a collision-limit estimate on ωB97M(2)//PBE0-D3(BJ) run on gas-phase reaction Rh(allyl)(cod) → Rh(cod) + allyl, cod: 1,5-cyclooctadiene (remark: not checked against measurements; far from the other functionals) finished: maximum possible log10 k∞ at 200 °C, k∞ in s⁻¹ = -18.0, maximum possible log10 k∞ at 300 °C, k∞ in s⁻¹ = -11.3, maximum possible log10 k∞ at 400 °C, k∞ in s⁻¹ = -6.7